{"formula": "Ti8Fe6IrPt", "sg": "I4/mmm", "xc": "DFT-r2SCAN", "lattice constant a [Å]": 4.152, "lattice constant c [Å]": 24.72, "density [g/cm³]": 8.613, "mean distance to the nearest neighbour [Å]": 2.558, "shortest distance from Fe to its first shell of neighbours [Å]": 2.529, "longest distance from Fe to its first shell of neighbours [Å]": 2.569}
{"formula": "Fe4PtNi", "sg": "Cmmm", "case": "+0.8% (001) biaxial strain", "xc": "DFT-PBEsol", "lattice constant a [Å]": 3.580, "lattice constant b [Å]": 11.32, "lattice constant c [Å]": 3.522, "density [g/cm³]": 11.10, "mean distance to the nearest neighbour [Å]": 2.511, "shortest distance from Ni to its first shell of neighbours [Å]": 2.511}
{"formula": "titanium diselenide (TiSe2)", "sg": "R-3m", "case": "4 GPa", "xc": "r2SCAN+D3(BJ)", "lattice constant a [Å]": 3.467, "lattice constant c [Å]": 18.78, "density [g/cm³]": 5.243, "mean distance to the nearest neighbour [Å]": 2.518, "shortest distance from Ti to another atom [Å]": 2.518, "lab value": "TiSe2 (hexagonal, P-3m1) at ambient pressure: density = 5.26 g/cm³"}
{"formula": "LaMn2GeSi", "sg": "I4mm", "case": "+1% (001) biaxial strain", "xc": "DFT-PBEsol", "lattice constant a [Å]": 4.022, "lattice constant c [Å]": 10.57, "density [g/cm³]": 6.788, "mean distance to the nearest neighbour [Å]": 2.526, "shortest distance from Ge to its first shell of neighbours [Å]": 2.422, "longest distance from Ge to its first shell of neighbours [Å]": 2.422}